DFT results

Formula; System; Method; Remark; Result
H interstitial near the amorphous SiO2/amorphous InGaZnO4 interface; d = 5.7 Å from interface 1 into a-SiO2, bonding: 1 O (q = +1), 1 Si (q = -1); HSE06; "one site in one model; one charge is only metastable; its depth differs with its charge; this method missed its lab check"; "defect level (+1/0) above EV of a-InGaZnO4 4.74 eV; (+1/0) charge transition level below the CBM of amorphous InGaZnO4 -2.11 eV; defect level (+1/0) above EV of a-SiO2 5.50 eV; (+1/0) charge transition level below the CBM of amorphous SiO2 1.97 eV"
an O vacancy near the interface of amorphous Al2O3 on amorphous InGaZnO4; 2.0 Å into the amorphous Al2O3 from interface 1, at a site bonded to 2 Al + 1 In; r²SCAN; "one site in one model; one charge is only metastable; the same calculation in HSE06 missed its lab check"; defect level (+1/0) above EV of a-InGaZnO4 1.56 eV
an O vacancy with added S near the interface of amorphous HfO2 on amorphous InGaZnO4; 0.8 Å into the amorphous InGaZnO4 from interface 1; TASK; "one site in one model; includes a wider rearrangement of the stack; the same calculation in HSE06 missed its lab check"; defect level (+2/0) above EV of a-InGaZnO4 1.43 eV